Computed values

crystal; system; functional; remark; binding energy offset of the hafnium 4f7/2 photoemission peak from the substrate's own peak [eV]
clean monoclinic HfO2(-111) surface; "surface Hf atom (bonded to 6 O, and to N of the adsorbate; 0.9 Å below the adsorbate-free surface's top heavy atom; one of 3 alike) beside the adsorbed product of the step HfCp(NMe2)3 → Hf(C5H5)(NMe2)2* + NMe2*, 0.76 nm⁻² coverage"; HSE06 ΔSCF on r2SCAN+rVV10 geometries; "its lab check passed, but had no case like this; the product may have lower forms; less sure for a transition metal in a compound"; -0.09